Calculated properties

r²SCAN predicts that Sr4ZnAl in P4/mmm has a formation energy of -0.12 eV per atom.
r²SCAN predicts that Mn2TaGe in No. 139 has a formation energy of -0.08 eV per atom.